DFT results

tetragonal NpMgPd₆ (P4/mmm, no. 123) was studied in r²SCAN, where its density of states at the Fermi energy equals 0.46 per eV per atom.

Within r²SCAN, TiCu6Zn5 (Cmmm) is found to have a density of states at the Fermi energy of 0.30 per eV per atom.

Within r²SCAN, hexagonal Y₃Mg₃ZnAl₂ (P6̄2m, no. 189) is found to have a density of states at the Fermi energy of 0.47 per eV per atom.

EuIn (P4/mmm) was studied in r²SCAN, where its density of states at the Fermi energy equals 0.90 per eV per atom.

Within r2SCAN+rVV10, cubic BaPd₄Bi₁₂ (Im3̄, no. 204) is found to have a density of states at the Fermi energy of 0.57 per eV per atom.

tetragonal Sm₂InGe₂ (P4/mbm, no. 127) was studied in r²SCAN, where its density of states at the Fermi energy equals 0.42 per eV per atom.

Within r²SCAN, tetragonal Ba₂PtAg₃Sn₄ (P4̄m2, no. 115) is found to have a density of states at the Fermi energy of 0.49 per eV per atom.

cubic Sr₂ZrNbO₆ (Fm3̄m, no. 225) was studied in r²SCAN, where its density of states at the Fermi energy equals 0.22 per eV per atom.

Within r2SCAN+rVV10, cubic SeBr₂ (Fd3̄m, no. 227) is found to have a density of states at the Fermi energy of 0.14 per eV per atom.

Within r2SCAN+rVV10, orthorhombic BaSrRhAs (Amm2, no. 38) is found to have a density of states at the Fermi energy of 0.094 per eV per atom.

hexagonal Hf₂Mn₁₂P₇ (P6̄, no. 174) was studied in r²SCAN, where its density of states at the Fermi energy equals 0.53 per eV per atom.

Within r2SCAN+rVV10, CsAg3Cl6 (P1) is found to have a density of states at the Fermi energy of 0.090 per eV per atom.